Simulation summary

[r2SCAN] orthorhombic BiBaO2Cl in Cmcm, No. 63: me* (DOS) = 2.0 m_0, CB effective density of states at room temperature = 7e+19 per cm³, energy difference between the first and second conduction bands = 0.50 eV, effective mass of holes = 2.8 m_0, hole DOS mass mdh = 5.8 m_0, Nv at room temperature = 3.5e+20 per cm³
[r2SCAN] rhombohedral Al4AgLaGe2 in R-3m, No. 166: shear modulus G = 47.7 GPa, Young's modulus = 120 GPa, transverse contraction ratio = 0.26, mass density = 4.96 g cm⁻³, modulus of hydrostatic compression = 81.9 GPa, universal anisotropy index A^U = 0.39